Calculated properties

Crystal & Case & Theory & Remark & Result \\
\hline
amorphous In-Ga-Zn-O (In:Ga:Zn = 3:1:2) & hydroxyl's H at interstitial H (charge -1; with two electrons trapped on metals) & r2SCAN & such values missed their lab check, which had only other elements; a learned potential made the glass; most sites may ionize in a larger cell; some sites aren't minima in HSE06; some sites include a lasting rearrangement of the glass; most sites are probably less stable than at charge +1 & size of the quadrupole coupling C_Q of ²H (mean over the 3 sites where its O is bonded to 1 In, 1 Ga and 1 Zn) 0.236 MHz; size of the quadrupole coupling C_Q of ²H (mean over the 3 sites where its O is bonded to 1 In and 2 Zn) 0.251 MHz \\
amorphous In-Ga-Zn oxide (In:Ga:Zn = 10:1:1) & H on metal at interstitial H (charge -1) & LAK on r2SCAN geometries & such values missed their lab check, which had only other elements; a learned potential made the glass; some sites aren't minima in HSE06; some sites include a lasting rearrangement of the glass; most sites probably have a lower form & size of the quadrupole coupling C_Q of ²H (mean over the 3 sites where it's bonded to 1 In and 1 Zn) 0.052 MHz \\
a-Ga-Zn-O (cation ratio Ga:Zn = 2:1) & H on metal at interstitial H (charge -1) & LAK on r2SCAN geometries & such values missed their lab check, which had only other elements; a learned potential made the glass; some sites include a lasting rearrangement of the glass; most sites probably have a lower form & size of the quadrupole coupling C_Q of ²H (mean over the 13 sites where it's bonded to 1 Ga and 1 Zn) 0.070 MHz; size of the quadrupole coupling C_Q of ²H (mean over the 3 sites where it's bonded to 2 Zn) 0.066 MHz \\
amorphous In-Ga-Zn-O (In:Ga:Zn = 1:1:2) & H on metal at an O vacancy holding two H (charge 0) & HSE06 on r2SCAN geometries & such values missed their lab check, which had only other elements; a learned potential made the glass; some sites include a lasting rearrangement of the glass & size of the quadrupole coupling C_Q of ²H (mean over 16 sites) 0.066 MHz; size of the quadrupole coupling C_Q of ²H (lowest of 16 sites) 0.052 MHz; size of the quadrupole coupling C_Q of ²H (highest of 16 sites) 0.089 MHz; scatter (1σ) of the size of the quadrupole coupling C_Q of ²H (over 16 sites) 0.011 MHz \\
amorphous In-Ga-Zn-O (In:Ga:Zn = 1:4:1) & hydroxyl's H at an O vacancy holding two H (charge +2) & HSE06 on r2SCAN geometries & such values missed their lab check, which had only other elements; a learned potential made the glass; some sites aren't minima in HSE06; some sites include a lasting rearrangement of the glass & size of the quadrupole coupling C_Q of ²H (mean over 9 sites) 0.235 MHz; size of the quadrupole coupling C_Q of ²H (lowest of 9 sites) 0.173 MHz; size of the quadrupole coupling C_Q of ²H (highest of 9 sites) 0.291 MHz; scatter (1σ) of the size of the quadrupole coupling C_Q of ²H (over 9 sites) 0.034 MHz \\
amorphous In-Zn oxide (In:Zn = 5:1) & H on metal at an O vacancy holding two H (charge +2) & LAK on r2SCAN geometries & such values missed their lab check, which had only other elements; a learned potential made the glass; some sites include a lasting rearrangement of the glass & size of the quadrupole coupling C_Q of ²H (mean over 7 sites) 0.054 MHz; size of the quadrupole coupling C_Q of ²H (lowest of 7 sites) 0.042 MHz; size of the quadrupole coupling C_Q of ²H (highest of 7 sites) 0.069 MHz; scatter (1σ) of the size of the quadrupole coupling C_Q of ²H (over 7 sites) 0.010 MHz; size of the quadrupole coupling C_Q of ²H (mean over the 3 sites where it's bonded to 2 In) 0.057 MHz; size of the quadrupole coupling C_Q of ²H (mean over the 3 sites where it's bonded to 1 In and 1 Zn) 0.052 MHz \\
a-In-Zn-O (cation ratio In:Zn = 1:3) & H on metal at an O vacancy holding one H (charge +1) & LAK on r2SCAN geometries & such values missed their lab check, which had only other elements; a learned potential made the glass; some sites aren't minima in HSE06; some sites include a lasting rearrangement of the glass & size of the quadrupole coupling C_Q of ²H (mean over the 8 sites where it's bonded to 2 Zn) 0.051 MHz \\
amorphous In-Ga-Zn-O (In:Ga:Zn = 1:3:2) & H on metal at interstitial H (charge -1) & HSE06 on r2SCAN geometries & such values missed their lab check, which had only other elements; a learned potential made the glass; some sites aren't minima in HSE06; some sites include a lasting rearrangement of the glass; most sites probably have a lower form & size of the quadrupole coupling C_Q of ²H (mean over the 9 sites where it's bonded to 1 In and 1 Zn) 0.051 MHz; size of the quadrupole coupling C_Q of ²H (mean over the 4 sites where it's bonded to 2 Zn) 0.069 MHz \\
a-In-Zn-O (cation ratio In:Zn = 1:1) & H on metal at an O vacancy holding two H (charge +2) & LAK on r2SCAN geometries & such values missed their lab check, which had only other elements; a learned potential made the glass; some sites aren't minima in HSE06; some sites include a lasting rearrangement of the glass & size of the quadrupole coupling C_Q of ²H (mean over 7 sites) 0.047 MHz; size of the quadrupole coupling C_Q of ²H (lowest of 7 sites) 0.038 MHz; size of the quadrupole coupling C_Q of ²H (highest of 7 sites) 0.062 MHz; scatter (1σ) of the size of the quadrupole coupling C_Q of ²H (over 7 sites) 0.008 MHz \\
a-In-Ga-O (cation ratio In:Ga = 3:1) & H on metal at an O vacancy holding one H (charge -1; with two electrons trapped on metals) & LAK on r2SCAN geometries & such values missed their lab check, which had only other elements; a learned potential made the glass; most sites may ionize in a larger cell; some sites aren't minima in HSE06; some sites include a lasting rearrangement of the glass; most sites are probably less stable than at charge +1 & size of the quadrupole coupling C_Q of ²H (mean over 18 sites) 0.062 MHz; size of the quadrupole coupling C_Q of ²H (lowest of 18 sites) 0.027 MHz; size of the quadrupole coupling C_Q of ²H (highest of 18 sites) 0.099 MHz; scatter (1σ) of the size of the quadrupole coupling C_Q of ²H (over 18 sites) 0.020 MHz; size of the quadrupole coupling C_Q of ²H (mean over the 5 sites where it's bonded to 2 In) 0.063 MHz; size of the quadrupole coupling C_Q of ²H (mean over the 3 sites where it's bonded to 3 In) 0.029 MHz \\